According to DFT-r2SCAN, LaThBeSi3 (Imm2, #44) has a phonon-limited resistivity at 300 K along the best direction in r2SCAN of 12.21 μΩ cm, a ratio of the highest to the lowest resistivity by direction in r2SCAN of 2.04, a phonon-limited resistivity at 77 K by Ziman's formula in r2SCAN of 2.09 μΩ cm, a rise of the phonon-limited resistivity with temperature at 300 K of 0.40 % per K, a Drude lifetime of the electrons at 300 K in r2SCAN of 17.5 fs and a plasma energy in r2SCAN of 3.94 eV.
According to DFT-HSE06, Ga2Sb2Te5 (P3m1, #156) has a calculated band gap of 0.67 eV.